Crystal & Space group & Case & Theory & Strain along the (0001) plane normal [%] \\
\hline
rhombohedral CdFe3Sn & R3m & +0.75% biaxial strain in the (0001) plane & DFT-PBE & -0.364 \\
rhombohedral nickel phosphorus triselenide (NiPSe3) & R3 & -0.75% biaxial strain in the (0001) plane & r²SCAN+rVV10 & 0.344 \\
trigonal Cd3S2Se & P3m1 & -1% biaxial strain in the (0001) plane & DFT-PBE & 0.848 \\
Ge3Si3N8 & R3 & -0.8% biaxial strain in the (0001) plane & DFT (LDA) & 0.427 \\
hexagonal B2C2Cd3Sn3 & P-6m2 & +0.8% biaxial strain in the (0001) plane & DFT-PBE & -0.672 \\
trigonal Cu4Ga3InO8 & P-3m1 & +3% biaxial strain in the (0001) plane & DFT-PBE & -1.386 \\
trigonal GaN2Y & P3m1 & -1.2% biaxial strain in the (0001) plane & DFT-PBEsol & 1.361 \\
trigonal AuGe2SbTe5 & P3m1 & +1% biaxial strain in the (0001) plane & DFT-PBE & -1.551 \\